SiH2Cl2* dissociation to SiH2Cl* + Cl* on the (111) face of Si-terminated NiSi2 carrying 5.2 CH2CHCH2 per nm², 1.15 nm² surface supercell by rev-vdW-DF2 (remark: the layer has a lower arrangement that the search missed; the surface itself rearranges; the layer rearranges into a higher form than its reference, and a lower one may exist; the search may have missed a lower arrangement of the layer; the barrier may be too low, as DFT didn't follow the whole path) => transition-state Cl–Si bond length for the bond being broken 2.93 Å, abs(ν_imag) at the TS, rigid slab 76 cm^-1, q_ads(TS), net Bader charge -0.66 e, ZPE difference between transition state and initial state -0.08 eV
reaction SiHCl3* → SiHCl2* + Cl* on Ni-terminated δ-Ni2Si(100) (axes b < a < c) precovered with 5.7 Cl per nm², 1.05 nm² surface supercell by rev-vdW-DF2 (remark: the barrier may be too high, as the path starts above the reactants' lowest state) => transition-state Cl–Si bond length for the bond being broken 2.59 Å, abs(ν_imag) at the TS, rigid slab 65 cm^-1, q_ads(TS), net Bader charge -0.25 e, ZPE difference between transition state and initial state 0.00 eV
dissociation of adsorbed Si2Cl6 into adsorbed SiCl2SiCl3 and Cl on the Co-covered, Si-terminated CoSi2(111) surface (5.4 Co nm⁻²), 1.12 nm² surface supercell by rev-vdW-DF2 (remark: the saddle is mainly another motion than the bond's breaking) => transition-state Cl–Si bond length for the bond being broken 2.08 Å, abs(ν_imag) at the TS, rigid slab 48 cm^-1, q_ads(TS), net Bader charge -0.21 e, ZPE difference between transition state and initial state -0.01 eV
reaction SiBr2Cl2* → SiBr2Cl* + Cl* on Si-terminated ZrSi2(021) (axes c < a < b) by rev-vdW-DF2 (remark: DFT didn't follow the whole path) => transition-state Cl–Si bond length for the bond being broken 2.06 Å, abs(ν_imag) at the TS, rigid slab 68 cm^-1, q_ads(TS), net Bader charge -0.17 e, ZPE difference between transition state and initial state -0.02 eV
the reaction SiH2Cl2* → SiH2Cl* + Cl* on Si-terminated PtSi(011) (axes b < a < c) precovered with 3.8 CH3 per nm², 1.58 nm² cell by rev-vdW-DF2 => transition-state Cl–Si bond length for the bond being broken 2.37 Å, abs(ν_imag) at the TS, rigid slab 166 cm^-1, q_ads(TS), net Bader charge -0.26 e, ZPE difference between transition state and initial state -0.06 eV